formula	case	functional	remark	adiabatic electron affinity Eea [eV]
gaseous Co(vtms)(CO)2	name: dicarbonyl(vinyltrimethylsilane)cobalt	ωB97M-V//ωB97X-D3(BJ)	not checked against measurements	1.30
gaseous FeO	name: iron monoxide	B2GP-PLYP-D3(BJ)//ωB97X-D3(BJ)	this method's mean absolute error is over its lab check's limit	1.89